AgO3P (P21/c) | r²SCAN | elastic constant (C11): 77.9 GPa | elastic constant (C12): 51.3 GPa | elastic constant (C13): 40.9 GPa | elastic constant (C22): 73.4 GPa | elastic constant (C23): 37.2 GPa | elastic constant (C33): 54.3 GPa
CaCl5CsTl2 (Immm) | r2SCAN+rVV10 shifted to the HSE06 gap | refractive index at long wavelengths: 1.80 | electronic permittivity: 3.24 | refractive index at 589 nm: 1.84 | birefringence at long wavelengths: 0.049 | birefringence at 589 nm: 0.055 | Abbe number: 28
Cl6CoPuRb (P312) | r2SCAN+U | energy above hull: 41 meV/atom | density: 3.45 g/cm³
Mg5Ir2Cu (Pbam) | r²SCAN | nearest neighbours (Mg–Cu): 2.61 Å | nearest neighbours (Mg–Ir): 2.72 Å
In2ScY (Fm-3m) | r²SCAN | states at the Fermi level per eV per atom of its element (Y 4d): 0.43 | states at the Fermi level per eV per atom of its element (Sc 3d): 0.63 | states at the Fermi level per eV per atom of its element (In 5s): 0.041 | states at the Fermi level per eV per atom of its element (In 5p): 0.13
As8Cu3Zr4 (P-4m2) | r²SCAN | colour CIELAB (L*): 78 | colour CIELAB (a*): 0.00 | colour CIELAB (b*): 6 | colour CIELAB (C*): 6
F4Ti (P-1) | r2SCAN+rVV10 | shear modulus: 11.7 GPa | Young's modulus: 29.3 GPa | Poisson ratio: 0.25 | density: 3.21 g/cm³ | hydrostatic bulk modulus: 17.8 GPa | universal anisotropy index: 2.9; vs measured: F4Ti (Pnma): density 2.798 g/cm³ (293.7 K)
Hf3Ir12V (P4/mmm) | r²SCAN | nearest neighbours (Ir–Ir): 2.67 Å | nearest neighbours (V–Ir): 2.67 Å | nearest neighbours (Hf–Ir): 2.76 Å
FeIrZr4 (I422) | r²SCAN | field gradient Vzz (Zr): 9.15 ×10²¹ V/m² | field gradient's asymmetry (Zr): 0.95 | quadrupole coupling size (Zr): 38.9 MHz | highest NQR line (Zr): 10.4 MHz | field gradient Vzz (Fe): -4.56 ×10²¹ V/m² | field gradient's asymmetry (Fe): 0.00
Rh6Y5Zr (Immm) | r²SCAN | plasma frequency: 4.30 eV | rms Fermi velocity: 4.98 ×10⁵ m/s | resistivity times mean free path: 14.8 ×10⁻¹⁶ Ω m² | lowest plasma frequency: 4.12 eV | highest plasma frequency: 4.40 eV | resistivity times mean free path along best axis: 14.7 ×10⁻¹⁶ Ω m²
F6IrSr (P-1) | r²SCAN | gap slope with pressure: -20.0 meV/GPa | theoretical gap slope with log volume: 1.03 eV | theoretical least direct gap slope with log volume: 0.54 eV | log moment slope with log volume: 0.02 | hydrostatic bulk modulus: 51.5 GPa
Ir4La6Pd (I-42m) | r²SCAN | absorption of a small sphere in water (400 to 700 nm): 12 μm²/μm³ | absorption of a small sphere in water (700 to 1350 nm): 6.0 μm²/μm³
FeGeO6Sb (P-31c) | r2SCAN+U | nearest neighbours (Ge–O): 1.90 Å | nearest neighbours (Sb–O): 1.98 Å | nearest neighbours (Fe–O): 2.07 Å
ZnSnP2O7 (P-1) | r²SCAN | mean electron effective mass: 0.92 m_e
Mn2FeB2 (Cmmm) | r²SCAN | states at the Fermi level: 0.42 per eV per atom
Ba3In2Sr3Zn (P-62m) | r²SCAN | magnetisation: 0.054 T | spin polarisation at Fermi level: -55 %
Cr2O5Ti (Cmcm) | r2SCAN+SOC | magnetic anisotropy constant: 0.042 MJ/m³ | magnetic anisotropy energy: 0.012 meV per magnetic atom | spin magnetisation: 0.79 T
Cs3Bi2P3S12 (P21/c) | r2SCAN+rVV10 shifted to the HSE06 gap | onset of direct absorption at 1 per μm: 3.16 eV | theoretical onset above band gap: 0.35 eV | onset of direct absorption at 10 per μm: 3.56 eV | direct absorption at 589 nm: 0.00 per μm | efficiency of an ideal solar cell 0.5 μm thick by direct absorption: 2.9 %
CaAg2In (P63/mmc) | r²SCAN | electrons per atom (filled shells, Ag 4d): 9.8 | band centre from the Fermi level (filled shells, Ag 4d): -5.08 eV | electrons per atom (filled shells, In 5s): 1.5 | band centre from the Fermi level (filled shells, In 5s): -5.56 eV | electrons per atom (filled shells, In 5p): 2.8 | band centre from the Fermi level (filled shells, In 5p): -2.18 eV
EuPd2Sn2 (P4/nmm) | r²SCAN | theoretical band gap: 0.00 eV
ZrPdAg (I4mm) | r²SCAN | shear modulus: 51.8 GPa | Young's modulus: 139 GPa | Poisson ratio: 0.34 | density: 9.41 g/cm³ | hydrostatic bulk modulus: 143 GPa | universal anisotropy index: 1.7
La5Ru2Pt2 (Cmce) | r²SCAN | nearest neighbours (La–Ru): 2.93 Å | nearest neighbours (La–Pt): 3.05 Å
Ca3Au3Al (C2/m) | r²SCAN | plasma frequency: 3.42 eV | rms Fermi velocity: 4.46 ×10⁵ m/s | resistivity times mean free path: 20.6 ×10⁻¹⁶ Ω m² | lowest plasma frequency: 2.35 eV | highest plasma frequency: 4.12 eV | resistivity times mean free path along best axis: 14.1 ×10⁻¹⁶ Ω m²
Ir6MnV (P-6m2) | r²SCAN | shear modulus: 164 GPa | Young's modulus: 418 GPa | Poisson ratio: 0.28 | density: 18.9 g/cm³ | hydrostatic bulk modulus: 315 GPa | universal anisotropy index: 0.26